PBE gives the (100) surface of HfTiGe2Si2 (C2) (film 6.5 angstroms in thickness) (remark: doubtful: it includes the strain energy of another functional's geometry) a γ_surf of 1.55 J m⁻².

r²SCAN gives the (010) surface of InGaAlBSb4 (Cm) (film 10.7 angstroms in thickness) (remark: doubtful: it includes the strain energy of another functional's geometry) a γ_surf of 0.34 J m⁻².

vdW-DF2 predicts that the (10-10) surface of Lu4IrCuZn2 (R-3m) (film 6.9 angstroms in thickness) (remark: doubtful: it includes the strain energy of another functional's geometry) has a γ_surf of 1.26 J m⁻².

PET-OMat-S (machine-learned potential) gives the (010) surface of Nb2WVO8 (Cmm2) (film 3.4 angstroms in thickness) (remark: not the ground state) a γ_surf of 0.90 J m⁻².

PET-OMat-S (machine-learned potential) predicts that the (100) surface of PtNiGeSi (Pmn21) (film 3.5 angstroms in thickness) has a γ_surf of 1.01 J m⁻².

r²SCAN predicts that the (001) surface of B-Ta2O5 (C2/c) (13.4 Å film) has a γ_surf of 1.78 J m⁻².

PET-OMat-S (machine-learned potential) gives the (11-20) surface of WC-type NbN (film 14.8 angstroms in thickness) a γ_surf of 2.72 J m⁻².

PET-OMat-S (machine-learned potential) predicts that the (010) surface of TiNbSi4 (Amm2) (film 3.6 angstroms in thickness) has a γ_surf of 1.96 J m⁻².

MACE-MPA-0 (machine-learned potential) gives the (100) surface of SrPbCuO3 (Imm2) (film 7.0 angstroms in thickness) a γ_surf of 0.46 J m⁻².

PBE predicts that the (100) surface of WRuO4 (Cmmm) (film 10.2 angstroms in thickness) has a γ_surf of 1.46 J m⁻².

PET-OMat-S (machine-learned potential) predicts that the (0001) surface of trigonal Te (P3121) (17.9 Å film) has a γ_surf of 0.38 J m⁻².

PBE predicts that the (010) surface of CoAuSi2 (Pmn21) (film 11.0 angstroms in thickness) has a γ_surf of 1.17 J m⁻².

MACE-MPA-0 (machine-learned potential) predicts that the (11-20) surface of LiNbO3-type MgSiO3 (film 7.3 angstroms in thickness) has a γ_surf of 0.84 J m⁻².

PET-OMAD-S (machine-learned potential) gives the (11-20) surface of InGa2AlAs4 (R3m) (film 10.3 angstroms in thickness) a γ_surf of 0.60 J m⁻².

PBE predicts that the (100) surface of Ru2GeSi (P21) (4.8 Å film) (remark: doubtful: it includes the strain energy of another functional's geometry) has a γ_surf of 1.62 J m⁻².

r²SCAN gives the (100) surface of RhNiAs (P4/nmm) (film 8.9 angstroms in thickness) (remark: doubtful: it includes the strain energy of another functional's geometry) a γ_surf of 1.66 J m⁻².

r²SCAN gives the (001) surface of CoCu3 (C2/c) (7.0 Å film) (remark: doubtful: it includes the strain energy of another functional's geometry) a γ_surf of 1.89 J m⁻².

revPBE+D3(BJ) predicts that the (110) surface of cubic InN (film 5.3 angstroms in thickness) (remark: doubtful: it includes the strain energy of another functional's geometry) has a γ_surf of 1.73 J m⁻².

PET-OMat-S (machine-learned potential) gives the (110) surface of Ru2HgSi (P4/mmm) (film 6.2 angstroms in thickness) a γ_surf of 1.42 J m⁻².

PBE gives the (010) surface of AlBP2 (Cm) (5.0 Å film) (remark: doubtful: it includes the strain energy of another functional's geometry) a γ_surf of 0.97 J m⁻².

PBE+rVV10L gives the (110) surface of LuReNiAl (F-43m) (film 6.7 angstroms in thickness) (remark: doubtful: it includes the strain energy of another functional's geometry) a γ_surf of 1.69 J m⁻².

LDA predicts that the (110) surface of InLiO (P4/mmm) (film 10.4 angstroms in thickness) has a γ_surf of 0.60 J m⁻².

PBEsol gives the (100) surface of MoGeSi (I4mm) (film 11.5 angstroms in thickness) (remark: doubtful: it includes the strain energy of another functional's geometry) a γ_surf of 2.54 J m⁻².

SevenNet-l3i5 (machine-learned potential) gives the (11-20) surface of YScInN3 (P3m1) (film 5.0 angstroms in thickness) a γ_surf of 1.92 J m⁻².